First-principles data

Compound & Space group & System & Functional & Remark & ¹⁷⁷Hf principal hyperfine coupling constant (smallest in magnitude) [MHz] & ¹⁷⁷Hf HFC principal value Aii (second largest in magnitude) [MHz] & ¹⁷⁷Hf HFC principal value Aii (greatest in magnitude) [MHz] \\
\hline
HfZrO4 & Pc & Y on Hf's site next to Y on Zr's site, polar orthorhombic phase, Hf and Zr in alternate (001) planes, charge -1, spin 1/2, about C1 symmetry, nucleus: Hf with 7 O at 2.06 to 2.22 Å, 2.12 Å from the atom with the most spin & HSE06 & this charge is never the stable one; the isotropic part lacks core polarization & -17.8 & -18.1 & -19.9 \\
monoclinic HfO2 & P21/c & C on O's site next to Sc on Hf's site, charge +2, spin 1/2, on the O site with 3 Hf at a mean 2.08 Å, about C1 symmetry, nucleus: Hf with 7 O at 2.07 to 2.21 Å, 2.9 Å from the atom with the most spin & HSE06 & the isotropic part lacks core polarization & 15.8 & 16.0 & 21.9 \\
hafnon (HfSiO4) & - & N_O-B_Si pair, charge +3, spin 1/2, about C1 symmetry, nucleus: Hf with 8 O at 2.00 to 2.43 Å, 3.32 Å from the atom with the most spin & HSE06 & the isotropic part lacks core polarization & 17.0 & 17.3 & 25.3 \\
alpha-quartz GeO2 & - & Si_Ge-Hf_Ge pair, charge +1, spin 1/2, about C1 symmetry, nucleus: Hf with 4 O at 1.90 to 2.10 Å, part of the defect, 2.1 Å from the atom with the most spin & HSE06 & HSE06, which gave the structure, may spread the hole too far; the isotropic part lacks core polarization & -21.6 & -24.5 & -26.9 \\
A-type La2O3 & - & Y_La-Hf_La pair, charge 0, spin 1/2, about C1 symmetry, nucleus: Hf with 6 O at 2.10 to 2.16 Å, part of the defect, 3.78 Å from the atom with the most spin & HSE06 & the isotropic part lacks core polarization & 13.8 & 14.0 & 14.7 \\